| Crystal | Space group | Functional | Result |
|---|---|---|---|
| MgTi2Rh3 | P4/mmm | r2SCAN meta-GGA | average Bader charge of Mg 1.58 e; average Bader charge of Ti 1.50 e; average Bader charge of Rh -1.53 e |
| Ag3Au2Zn8 | R-3m | r2SCAN meta-GGA | average Bader charge of Ag -0.11 e; average Bader charge of Au -0.61 e; average Bader charge of Zn 0.19 e |
| Fe2NiB2 | P4/mbm | r2SCAN meta-GGA | density of states at the Fermi level 0.45 per eV per atom |
| CoGa3 | Pnma | r2SCAN meta-GGA | total magnetic moment per atom 0.00 μB per atom |
| Cs2KCr2Cl7 | I4/mmm | r²SCAN+U+rVV10 | volume per atom 27.4 Å^3/atom |
| HgCr2(P2O7)2 | P-1 | r²SCAN+U | n(Hg 5d) per atom summed over filled states 9.9; mean energy of the filled mercury 5d states measured from the valence band edge -6.12 eV; n(Cr 3d) per atom summed over filled states 4.0; mean energy of the filled chromium 3d states measured from the valence band edge -2.53 eV; n(P 3p) per atom summed over filled states 1.1; mean energy of the filled phosphorus 3p states measured from the valence band edge -6.35 eV |
| ScCoB2 | Pnma | r2SCAN meta-GGA | mean Bader atomic volume of scandium 9.6 Å³; mean Bader atomic volume of cobalt 12.0 Å³; mean Bader atomic volume of boron 9.2 Å³ |
| BaCaCdBi2 | Cmc2_1 | r²SCAN+rVV10 | average Bader charge of Ba 1.29 e; average Bader charge of Ca 1.38 e; average Bader charge of Cd 0.04 e; average Bader charge of Bi -1.36 e |